Mo(PF3)6(g) + 6 N2O(g) → Mo(s) + 6 POF3(g) + 6 N2(g) by ωB97M(2) with measured sublimation enthalpies (remark: the same calculation in ωB97M-V missed its lab check) → Δ_rH(298 K) -20.05 eV
reaction Ru(dmpd)2(g) + 4 chd(g) → Ru(s) + 4 cyclo[CH2CH2CH2CH2CHCH](g) + 7/3 C6H6(g), chd: 1,3-cyclohexadiene, dmpd: 2,4-dimethylpentadienyl by CCSD(T) with measured sublimation enthalpies → Δ_rH(298 K) -4.06 eV
reaction RhCl(PF3)2(g) + 1/2 H2O2(g) → Rh(s) + 2 PF3(g) + 1/2 O2(g) + HCl(g) by ωB97M(2) with measured sublimation enthalpies (remark: the same calculation in ωB97M-V missed its lab check) → Δ_rH(298 K) 0.44 eV
reaction TaCp(CO)4(g) + 3 AlH3(N(CH3)3)(g) → Al3Ta(s) + CpH(g) + 3 N(CH3)3(g) + 4 CO(g) + 4 H2(g) by CCSD(T) with measured sublimation enthalpies and rev-vdW-DF2's formation energy of the solid → Δ_rH(298 K) 1.49 eV
the reaction Mo(CO)6(g) + 2 SiCl4(g) + 4 H2(g) → MoSi2(s) + 6 CO(g) + 8 HCl(g) by ωB97M(2) with measured sublimation enthalpies and rev-vdW-DF2's formation energy of the solid (remark: the same calculation in ωB97M-V missed its lab check) → Δ_rH(298 K) 7.52 eV
reaction 5 Al(CH3CH(CH2)CH3)3(g) + TaF5(g) → Ta(s) + 5 Al(CH3CH(CH2)CH3)2F(g) + 5/2 CH3CH(CH3)CH3(g) + 5/2 CH3C(CH2)CH3(g) by ωB97M(2) with measured sublimation enthalpies (remark: the same calculation in ωB97M-V missed its lab check) → Δ_rH(298 K) -1.69 eV
the reaction Ir(MeCp)(chd)(g) + 24 H2O(g) → Ir(s) + 12 CO2(g) + 63/2 H2(g), chd: 1,3-cyclohexadiene by ωB97M-V with measured sublimation enthalpies (remark: this method missed its lab check) → Δ_rH(298 K) 9.66 eV
the reaction 3 [AlH(CH3)2]2(g) + 1/2 [ScI3]2(g) → Al3Sc(s) + 3 AlI(g) + 3 H2(g) + 12 CH3(g) by ωB97M-V with measured sublimation enthalpies and rev-vdW-DF2's formation energy of the solid (remark: this method missed its lab check) → Δ_rH(298 K) 27.24 eV
reaction Ir(acac)3(g) + Al(C2H5)3(g) → IrAl(s) + 3 CH2CCHCCH(g) + 3 C2H4(g) + 6 H2O(g), acac: acetylacetonate by ωB97M-V with measured sublimation enthalpies and rev-vdW-DF2's formation energy of the solid (remark: this method missed its lab check) → Δ_rH(298 K) 10.65 eV
reaction 2 CoCp2(g) + 9 AlH3(N(CH3)3)(g) → Co2Al9(s) + 9 N(CH3)3(g) + 10 C2H4(g) + 7/2 H2(g) by ωB97M(2) with measured sublimation enthalpies and rev-vdW-DF2's formation energy of the solid (remark: the same calculation in ωB97M-V missed its lab check) → Δ_rH(298 K) -0.34 eV
the reaction 1/2 [NiCl2]2(g) + H2(g) → Ni(s) + 2 HCl(g) by ωB97M(2) with measured sublimation enthalpies (remark: the same calculation in ωB97M-V missed its lab check) → Δ_rH(298 K) -0.37 eV
reaction NbH3Cp2(g) + 2 Si2H6(g) → NbSi2(s) + 2 cyclo[CH(SiH3)CHCHCHCH](g) + 9/2 H2(g) by ωB97M(2) with measured sublimation enthalpies and rev-vdW-DF2's formation energy of the solid (remark: the same calculation in ωB97M-V missed its lab check) → Δ_rH(298 K) -1.25 eV